Ru(0001) with a terrace F coverage of 4.0 nm⁻², etch step *RuO2F + *F → RuO2F2(g) (the Ru is an adatom, and takes F from the terrace), in-plane supercell area: 1.01 nm2; rev-vdW-DF2//r2SCAN+rVV10 (remark: not checked against measurements; a higher saddle may lie on the way; the path was followed in a higher electronic state); overall energy barrier, desorption included (largest energy rise from any state to any later state) 4.98 eV
amorphous HfO2 with 6.7×10¹⁴ OH/cm², reaction [C4H10O3P]* + Ru(tmm)(CO)3 → [C4H10O3P]Ru(tmm)(CO)2* + CO (Ru(tmm)(CO)3 = tricarbonyl(trimethylenemethane)ruthenium) at a full inhibitor layer of butylphosphonic acid (bound by BuPO3H2 + OH* → PC4H10O3* + H2O; 3.3 per nm²), less one molecule per cell,, 1.19 nm² periodic slab model; r2SCAN+rVV10 (remark: not checked against measurements; one patch of a glass that a learned potential made; the separated products may be too high); overall energy change of reaction from isolated reactants to isolated products 0.78 eV
Al/Rh-terminated (110) face of RhAl with one chlorine atom substituted at a top-layer aluminum site, off-site relaxation of Cl; rev-vdW-DF2 (remark: this method missed its lab check on pure metals); substitution energy of Cl for Al (Cl referenced to gas-phase HCl minus ½ H2, Al to solid Al) 1.45 eV; segregation energy ΔE_seg referenced to a like site 4.3 Å beneath the surface (negative values favour this site) -4.40 eV
gas-phase ion-pair formation e⁻ + HfMe(NMe2)2 → HfMe(NMe2)⁺ + NMe2⁻ + e⁻; B2GP-PLYP-D3(BJ)//ωB97X-D3(BJ) (remark: not checked against measurements); 0 K thermochemical limit for the reaction 9.50 eV